Simulation summary

1. Zr impurity at the bcc-Mo Σ11(332)[11̄0] STGB, solute on the most highly compressed Mo site, 0.93 nm² of boundary per solute atom: r2SCAN (remark: this method missed its lab check) segregation energy from a substitutional site in bulk Mo (negative if bound) 0.18 eV